Calculated properties

| Crystal | Symmetry | Theory | Hole mass (harmonic mean over directions) [m_e] |
|---|---|---|---|
| B4P3Sb | I-42m, no. 121 | GLLB-SC | 0.281 |